First-principles data

At the r2SCAN+SOC level, holes in the valence band of BaTiOF4 (space group Pbcm) shows a S at carrier concentration 1e+18 cm⁻³ and T = 300 K of 704 uV/K, a S at carrier concentration 1e+19 cm⁻³ and T = 300 K of 506 uV/K, a S at carrier concentration 1e+20 cm⁻³ and T = 300 K of 307 uV/K and a S at carrier concentration 1e+21 cm⁻³ and T = 300 K of 108 uV/K.

At the HSE06+SOC level, conduction electrons in LaYS<sub>2</sub>F<sub>2</sub> (space group #99) shows a S at carrier concentration 1e+18 cm⁻³ and T = 300 K of -393 uV/K, a S at carrier concentration 1e+19 cm⁻³ and T = 300 K of -203 uV/K and a S at carrier concentration 1e+20 cm⁻³ and T = 300 K of -63 uV/K.

At the r2SCAN+SOC level, hole-type charge carriers in Al(SO<sub>4</sub>)(OH) (space group #15) shows a S at carrier concentration 1e+18 cm⁻³ and T = 300 K of 716 uV/K, a S at carrier concentration 1e+19 cm⁻³ and T = 300 K of 518 uV/K, a S at carrier concentration 1e+20 cm⁻³ and T = 300 K of 321 uV/K and a S at carrier concentration 1e+21 cm⁻³ and T = 300 K of 136 uV/K.

At the r2SCAN+SOC level, hole-type charge carriers in BaBAsO<sub>5</sub> (space group #152) shows a S at carrier concentration 1e+18 cm⁻³ and T = 300 K of 689 uV/K, a S at carrier concentration 1e+19 cm⁻³ and T = 300 K of 490 uV/K, a S at carrier concentration 1e+20 cm⁻³ and T = 300 K of 293 uV/K and a S at carrier concentration 1e+21 cm⁻³ and T = 300 K of 89 uV/K.